DFT results

[GW (G0W0@PBE)] Li3P (Fm-3m): theoretical smallest direct gap = 4.202 eV
[GW (G0W0@PBE)] AlAsGa₂Sb₂ (P3m1): theoretical smallest direct gap = 0.837 eV